[WC] Bi1 O6 Pb2 Ta1 (#225): calculated band gap = 0.65 eV
[GGA-PBEsol] Li2 Nb1 O6 Ta1 (#146), +0.8% uniaxial strain along [1-100]: calculated band gap = 3.45 eV